compound & space group & method & result \\
\hline
RaHg$_4$ & I4/mmm & r2SCAN & radium 6d density of states at the Fermi energy per eV per radium atom 0.96; mercury 5d density of states at the Fermi energy per eV per mercury atom 0.008 \\
CuP$_{15}$ & P$\bar{1}$ & r²SCAN+rVV10 & shear modulus μ 24.8 GPa; elastic modulus 58.2 GPa; Poisson's ratio 0.17; ρ$_{calc}$ 2.79 g/cc; bulk modulus B 19.3 GPa; universal anisotropy 3.8 \\